Calculated properties

interstitial oxygen near the interface between amorphous Al2O3 and the underlying amorphous InGaZn4O7, distance to interface 2 = 2.3 Å, in a-Al2O3, CN(Al) = 3 at q = 0, CN(Al) = 3 at q = -2 by TASK (remark: one site in one model; shallow levels aren't counted; the defect moves or rebonds away from this site) → stable charge state at the a-InGaZn4O7 VBM 0.00 e, stable charge state at the CBM of amorphous InGaZn4O7 -2 e
interstitial oxygen near the interface between amorphous HfO2 and the underlying amorphous InGaZn4O7, inside the amorphous HfO2 film, 1.9 Å off interface 1, +2 state bonded to 2 hafnium and 1 oxygen, -2 state bonded to 4 hafnium by HISS (remark: one site in one model; shallow levels aren't counted) → stable charge state at the a-InGaZn4O7 VBM 2 e, stable charge state at the CBM of amorphous InGaZn4O7 -2 e